Simulation summary

formula, space group, system, theory, remark, calculated bandgap energy [eV], measured
Co3 Ni4 Ru1 Si4, "P-1, triclinic", ε_biax = -1% in the (100) plane, DFT (r2SCAN), -, 0.00, -
γ-titanium aluminide, "P4/mmm, tetragonal", +2.25% axial strain in the [110] direction, DFT-PBEsol, -, 0.00, "unstrained TiAl (phase not stated): band gap = 0 eV (metallic, no gap)"
CaSnCl4, C2/m, "+3.6% biaxial strain in the (100) plane, other dimensions held", MS1, -, 3.22, -
As2 Mn1 Ni1 Sr1, "I-4m2, tetragonal", -, hybrid DFT (HSE06), doubtful, 0.00, -
Co7 Ni3, "C2/m, monoclinic", lattice parameters set to Ni₃Cu₇ values, SOGGA11, -, 0.00, -
CdMoF6, R-3, on the lattice of ZnMoF6, DFT-PBEsol, -, 0.00, -
WPt6Zn, P4/mmm, -, hybrid DFT (HSE06), -, 0.00, -
C4H12Br4FeP, F-43m, "+2% biaxial strain in the (001) plane, other dimensions held", DSH, -, 6.04, -
Fe1 Ni1, "P4₂/mmc, tetragonal", Pmmm initial structure, PBEsol+DMFT, -, 0.00, -
inverse Heusler Fe₂CoGe, -, +1% axial strain in the [001] direction, rMS-RPBEl, -, 0.00, -
Hg1 Pb5 Se6, "C2/m, monoclinic", ε_biax = +0.75% in the (001) plane, DFT (r2SCAN), -, 0.30, -
Nd1 Rb1 S2, "R-3m, rhombohedral", "[0001], [11-20] shear strain component = +1.5%", PBEsol+SOC, -, 0.16, -
Be3 Mg4 S6 Se1, "R3m, rhombohedral", -, DFT (r2SCAN), -, 2.79, -
TiMoPbC, P63mc, -, DFT-PBEsol, -, 0.00, -
magnesium iron hydride, "Fm-3m, cubic", "[110], [001] shear strain component = +2.25%", WC, -, 1.81, -
Al2 Ga1 O6 Sc1, "P-3m1, trigonal", +3% axial strain in the [0001] direction, PBE0, -, 5.88, -